Simulation summary

- clean Co(0001) surface, surface Co atom (bonded to 9 Co, and to I and Hf of the adsorbate; level with the adsorbate-free surface's top heavy atom; one of 2 alike) beside intact adsorbed HfI4, θ = 1.19 nm⁻²: r2SCAN+rVV10 d_min(Co–Co) 2.42 Å, d_max(Co–Co) 2.48 Å, cobalt–iodine bond distance to the adsorbate 2.67 Å, cobalt–hafnium bond distance to the adsorbate 2.74 Å